Calculated properties

According to HSE06, an adatom of H on free-standing monolayer WSe2 (2H) under 2% biaxial tension (remark: the same atoms are lower as another defect; such sites, shapes and spins missed their lab check) has a height of the H atom above the sheet's outer atomic plane (charge 0) of 1.15 Å, a Bader charge of the H atom (charge 0) of -0.08 e, a net spin moment (charge -1) of 0.0 μB, a distance from the H atom to its nearest neighbour, Se (charge -1) of 1.60 Å, a height of the H atom above the sheet's outer atomic plane (charge -1) of 1.18 Å and a Bader charge of the H atom (charge -1) of -0.19 e.
According to HSE06, an adatom of H on free-standing pentagonal monolayer PdS2 (remark: such sites, shapes and spins missed their lab check) has a height of the H atom above the sheet's outer atomic plane (charge 0) of 1.56 Å, a Bader charge of the H atom (charge 0) of 0.00 e, a net spin moment (charge -1) of 0.0 μB, a distance from the H atom to its nearest neighbour, S (charge -1) of 1.46 Å and a Bader charge of the H atom (charge -1) of 0.22 e.
According to HSE06, H atom adsorbed on the surface of a freestanding 1T-ZrSe2 monolayer (remark: such sites, shapes and spins missed their lab check) has a height of the H atom above the sheet's outer atomic plane (charge -1) of 0.59 Å and a Bader charge of the H atom (charge -1) of -0.33 e.
According to HSE06, an adatom of H on free-standing pentagonal monolayer PdSe2 (remark: such sites, shapes and spins missed their lab check) has a height of the H atom above the sheet's outer atomic plane (charge 0) of 1.56 Å, a Bader charge of the H atom (charge 0) of -0.08 e, a net spin moment (charge -1) of 0.0 μB, a distance from the H atom to its nearest neighbour, Se (charge -1) of 1.50 Å, a height of the H atom above the sheet's outer atomic plane (charge -1) of 1.53 Å and a Bader charge of the H atom (charge -1) of -0.14 e.
According to HSE06, isolated H adatom on an unsupported GaSe monolayer (remark: the same atoms are lower as another defect; such sites, shapes and spins missed their lab check) has a height of the H atom above the sheet's outer atomic plane (charge 0) of 1.20 Å, a Bader charge of the H atom (charge 0) of -0.07 e, a net spin moment (charge -1) of 0.0 μB, a distance from the H atom to its nearest neighbour, Ga (charge -1) of 1.56 Å, a height of the H atom above the sheet's outer atomic plane (charge -1) of 2.20 Å and a Bader charge of the H atom (charge -1) of -0.36 e.
According to HSE06, isolated H adatom on an unsupported InSe monolayer (remark: the same atoms are lower as another defect; such sites, shapes and spins missed their lab check) has a height of the H atom above the sheet's outer atomic plane (charge 0) of 1.23 Å, a Bader charge of the H atom (charge 0) of -0.06 e, a net spin moment (charge -1) of 0.0 μB, a distance from the H atom to its nearest neighbour, In (charge -1) of 1.73 Å, a height of the H atom above the sheet's outer atomic plane (charge -1) of 2.42 Å and a Bader charge of the H atom (charge -1) of -0.34 e.
According to HSE06, hydrogen adatom on a free-standing trigonal-prismatic (2H) MoTe2 monolayer (remark: the same atoms are lower as another defect; such sites, shapes and spins missed their lab check) has a height of the H atom above the sheet's outer atomic plane (charge 0) of 0.03 Å, a Bader charge of the H atom (charge 0) of -0.22 e, a distance from the H atom to its nearest neighbour, Mo (charge -1) of 1.68 Å, a height of the H atom above the sheet's outer atomic plane (charge -1) of 0.04 Å and a Bader charge of the H atom (charge -1) of -0.22 e.
According to HSE06, an adatom of H on the S face on free-standing monolayer MoSSe (Janus 2H) (remark: such sites, shapes and spins missed their lab check) has a height of the H atom above the sheet's outer atomic plane (charge 0) of 1.13 Å, a Bader charge of the H atom (charge 0) of 0.03 e, a net spin moment (charge -1) of 0.0 μB, a distance from the H atom to its nearest neighbour, S (charge -1) of 1.40 Å, a height of the H atom above the sheet's outer atomic plane (charge -1) of 1.11 Å and a Bader charge of the H atom (charge -1) of -0.04 e.